[HSE06] cubic Y2O3 in Ia-3, Ge on Y's site next to a vacancy of O, charge 0, spin 1/2, on the Y site with 6 O at a mean 2.28 Å, about C1 symmetry, nucleus: Y with 5 O at 2.21 to 2.30 Å, 3.79 Å from the atom with the most spin (remark: this charge is never the stable one; the isotropic part lacks core polarization): ⁸⁹Y HFC principal value (smallest in magnitude) = -48.9 MHz, intermediate-magnitude principal component of A(⁸⁹Y) = -50.0 MHz, largest-magnitude principal value of the ⁸⁹Y hyperfine tensor = -64.2 MHz
[HSE06] ordered Hf₀.₅Zr₀.₅O₂ in Pc, Ti–Y complex (Ti_Hf–Y_Hf), polar orthorhombic phase, Hf and Zr in alternate (001) planes, charge 0, spin 1/2, about C1 symmetry, nucleus: Y with 7 O at 2.14 to 2.55 Å, part of the defect, 4.67 Å from the atom with the most spin (remark: hardly checked against measurements for such a metal; a lower, rearranged state exists; the isotropic part lacks core polarization): ⁸⁹Y HFC principal value (smallest in magnitude) = -0.56 MHz, intermediate-magnitude principal component of A(⁸⁹Y) = -0.58 MHz, largest-magnitude principal value of the ⁸⁹Y hyperfine tensor = -3.39 MHz
[HSE06] alpha-Al₂O₃ in R3̄c, Y–Zr complex (Y_Al–Zr_Al), charge 0, spin 1/2, about C3 symmetry, nucleus: Y with 6 O at 2.08 to 2.28 Å, part of the defect, 2.86 Å from the atom with the most spin (remark: hardly checked against measurements for such a metal; the isotropic part lacks core polarization): ⁸⁹Y HFC principal value (smallest in magnitude) = -5.07 MHz, intermediate-magnitude principal component of A(⁸⁹Y) = -5.07 MHz, largest-magnitude principal value of the ⁸⁹Y hyperfine tensor = -7.72 MHz